Calculations on rhombohedral Pt3Mn4 (space group R3, no. 146) (at 5 GPa) with PBEsol (remark: not the ground state; doubtful) yield a calculated E_gap of 0.0 eV.